Simulation summary

formula & case & method & remark & result \\
\hline
densified non-crystalline SiO$_{2}$ & one Ne atom, at the bottleneck of one simulation cell, within a ring of 8 Si and 8 O, centered 2 Å from the nearest atom of the unperturbed glass, shortest contact Ne···O 2.31 Å & rev-vdW-DF2 on r2SCAN+rVV10 geometries & not checked against measurements; the glass is a bond-switching model & barrier to permeation (highest point of the easiest path through the glass, relative to the free gas) 0.65 eV; barrier to diffusion (highest point of the easiest path through the glass, relative to the lowest site) 0.77 eV \\
Si$_{27}$C$_{18}$O$_{45}$H$_{54}$ model of porous organosilicate glass (SiCOH) with two methyls for every three silicon atoms & one CO2 molecule, in the limiting constriction of one cell, whose centre lies 2.25 Å from the nearest atom of the undistorted network, shortest contact 2.63 Å for O···H & r2SCAN+rVV10 & not checked against measurements; the glass is a bond-switching model; the gas only turns or shifts at the saddle; the top is approximate, as no saddle converged & barrier to permeation (highest point of the easiest path through the glass, relative to the free gas) -0.20 eV; barrier to diffusion (highest point of the easiest path through the glass, relative to the lowest site) 0.24 eV; zero-point correction to the barrier to permeation 0.02 eV \\